When the (010) surface of NaO (Immm) (14.5 Å film) is calculated with r2SCAN+rVV10, the ionization potential (IP) is 4.04 eV.